HfRh6Al5 [Cmmm], (010) surface, 6.3 Å film; r2SCAN+SOC; calculated band gap Eg 0.00 eV
CsCl-type RuAl, Cu on the Al site (CuAl), 1 out of 16; MS-B86bl (remark: doubtful: it includes the strain energy of another functional's geometry); substitutional energy 2.35 eV
LaRhAl₅ [#123], Hg on the Al site (HgAl) (3-fold site), 1 out of 20; r²SCAN; DOS within ~0.4 eV of EF 0.281 states/eV per atom
gamma-TeO₂ [#19], (100) face, 6.4 Å thick layer; HSE06; average nearest-neighbor distance ⟨dNN⟩ 1.861 Å; slab thickness d between the centres of the outermost atoms 7.096 Å; minimum distance between any two atoms 1.784 Å
Co₃PtAl₄ [#123]; r2SCAN+SOC; DOS within ~0.4 eV of EF 0.454 states/eV per atom
Pb₃Sn₃S₄Se₂ [#156], neutral vacancy on the Se sublattice (VSe) (next to 3 Pb and 3 Sn), vs. pure elements, 36 atoms/cell; HSE06 (remark: doubtful: it includes the strain energy of another functional's geometry); ΔEf 1.80 eV
Nb₃CN₂ [#4], (110) face, 8.8 Å thick layer; vdW-DF-cx; DOS within ~0.2 eV of EF 0.530 states/eV per atom
Ni₅Cu₃In₄ [#156], Pt on the Cu site (PtCu) (next to 5 In and 9 Ni), 1 out of 9; PBEsol+DMFT; largest screened d-shell local moment in the paramagnetic phase 0.190 μ_B; max. instantaneous d moment 1.004 μ_B
ZnO [F-43m], Ag substituting for Zn, 1 in 16; HSE06; largest local magnetic moment (spin contribution) 0.232 μ_B
In₄TeSe₂S [#6], Pb on the In site (PbIn) (site 4 of 8), 1 out of 16; HSE06+D3(BJ); substitutional energy 1.55 eV
VCrPt₆ [#123]; optPBE-vdW; DOS within ~0.4 eV of EF 0.991 states/eV per atom; spin polarization near the Fermi level 54.78 %; largest local magnetic moment (spin contribution) 2.939 μ_B
V6IrAl [Pm-3], neutral Ir-on-Al antisite, 32-atom cell; PBEsol; DOS within ~0.4 eV of EF 0.954 states/eV per atom
Pd₃Au₃Ag [#176], neutral Au-on-Pd antisite (AuPd), vs. pure elements, 28 atoms/cell; r2SCAN+SOC (remark: doubtful: it includes the strain energy of another functional's geometry); ΔEf -0.08 eV
Y₆ZnSe₅ [#12], neutral vacancy on the Se sublattice (VSe) (site 2 of 3), vs. pure elements, 36 atoms/cell; r²SCAN; ΔEf 4.65 eV
Sc3Pd7 [C2/m]; WC (remark: doubtful: it includes the strain energy of another functional's geometry); formation energy -0.92 eV/atom
Cu2CdSiSe4 [Pmn21], Te substituting for Cu, 1 in 8; LDA; net μ_spin per cell 1 μ_B; largest local magnetic moment (spin contribution) 0.440 μ_B